Computed values

- Si(100)-(2×1):F with one F on each dimer atom, etch step (*Si)2(*SiF)SiF + HF(g) → (*Si)2SiF2 + *SiHF (HF breaking the Si-Si dimer bond), in-plane supercell area: 1.18 nm2: transition-state theory on ωB97M-V//r2SCAN+rVV10 (remark: r2SCAN+rVV10 missed its lab check on barriers) log10 of the surface reaction rate constant in s⁻¹ at 25 °C, from the adsorbed state -14.6, log10 of the surface reaction rate constant in s⁻¹ at 250 °C, from the adsorbed state -3.0, log10 of the surface reaction rate constant in s⁻¹ at 600 °C, from the adsorbed state 3.2
- β-gallium sesquioxide [C2/m, #12], H_i-V_Ga pair, at the Ga site with 4 O neighbors (average distance 1.84 Å), spin moment 2 μB in the +2 charge state and 1 μB in the +1 charge state: hybrid DFT (HSE06) (remark: the same atoms are lower as another defect; the carrier changes its orbital on the way; one vibration describes it poorly; such barriers missed their lab check, and real ones can be far lower) Marcus barrier for electron capture in charge state +2 0.14 eV
- galena (lead monosulfide) [Fm-3m, #225], Si_Pb, at the chemical-potential limit giving the lowest formation energy, Δμ(Si) = 0 eV, Δμ(Pb) = -0.06 eV (elemental references): r2SCAN+rVV10 with HSE06 band edges (remark: not checked against measurements) ΔE_f(q = +2) with the Fermi energy at the VBM 0.03 eV, formation energy with the Fermi level at midgap 0.83 eV
- Ti2AlC [P6_3/mmc, #194], V_C–He complex, nearest neighbors of He: 3 Ti: DFT (r2SCAN) smallest ħω of the three localized He modes in a rigid host lattice 53 meV, second-lowest of the three local vibrational mode energies of He (host atoms fixed) 62 meV, ħω_max of the three He modes (fixed host) 62 meV
- wurtzite zinc monoxide [P6_3mc, #186], As_O, net spin moment: 0 μB for charge +3, 1 μB for charge +2: DFT (r2SCAN) (remark: it has rearranged away from the named sites; the same atoms are lower as another defect; a lower electronic state was found; one charge is never the lowest (negative U); such values missed their lab check) relaxation energy in charge state +3, from the equilibrium geometry of charge state +2 1.24 eV
- tetragonal SrTiO3(001) (SrO termination), clean at the outset, after O→Cl exchange of 2.5 O per nm² with 2 Cl per O removed, reaction O(surface) + Cl2(g) → 2 Cl(surface) + 1/2 O2(g), in-plane supercell area: 1.21 nm2: RPBE//r2SCAN+rVV10 (remark: not checked against measurements; a rebuilt layer, which a real surface needn't reach) average reaction energy from zero to this coverage -2.31 eV
- Al7BN8 [Cm, #8], Ca_Al, ordered alloy, 4-fold N-coordinated 4b site, mean host bond length 1.90 Å, pure-element chemical potentials: r2SCAN with HSE06 band edges (remark: a lower state may be missing; not converged with the cell's size; not checked against measurements) formation energy with the Fermi level at midgap 3.02 eV, most stable charge state with the Fermi level at midgap -1 e
- Pbcn-phase HfO2 with Sc and V substituting 9.38% and 9.38% of the cations, respectively, σ = 0, single SQS configuration, Hf26Sc3V3O64: DFT (r2SCAN) (remark: not checked against measurements) shortest axis of the pseudocubic unit cell 4.862 Å, intermediate-length cell edge in the pseudocubic setting 5.175 Å, longest pseudocubic lattice constant 5.717 Å
- tantalum(IV) carbide [Fm-3m, #225], tensile loading in the [110] direction, uniaxial stress state: DFT (PBEsol) Cauchy stress at 1% tensile strain 5.13 GPa, Cauchy stress at 2.5% tensile strain 12.4 GPa, Cauchy stress at 5% tensile strain 22.8 GPa, Cauchy stress at 7.5% tensile strain 31.9 GPa
- In-Zn-O in the amorphous phase (In:Zn at. ratio 1:2), Zn atom (neighbours O at 1.89, 1.96, 1.99 and 2.00 Å; nearest metal Zn at 2.92 Å; 2.22 Å from the defect) at an O vacancy (charge +2; the missing O was bonded to 2 In and 2 Zn; nearest metals Zn at 2.2 Å, In at 2.5 Å, In at 2.6 Å, Zn at 2.7 Å and Zn at 3.1 Å): DFT (r2SCAN) (remark: not checked against measurements; a learned potential made the glass; without the cell's charged background, about 0.2 eV higher per unit of positive charge; with the core hole its sign may differ) initial-state Zn 1s core-level shift (CLS) from the mean Zn binding energy in the defect-free film 0.08 eV, initial-state chemical shift of the Zn 1s XPS binding energy from the same atom's defect-free value 0.64 eV
- PtO(cod) adsorbed on Pt(111), cod: 1,5-cyclooctadiene: RPBE//rev-vdW-DF2 (remark: the same calculation in rev-vdW-DF2 missed its lab check) formation energy referenced to solid Pt and gas-phase CH4, H2O and H2 10.26 eV
- bare Ir(111), O atom (bonded to C and Ir; one of 3 alike) of intact adsorbed Ir(acac)3, coverage 0.63 per nm²: r2SCAN ΔSCF on r2SCAN+rVV10 geometries (remark: its lab check passed, but had no case like this; a charge-transfer final state, so the main line may lie higher) O 1s binding energy (referenced to the Fermi level, calibrated to one measured line) 531.92 eV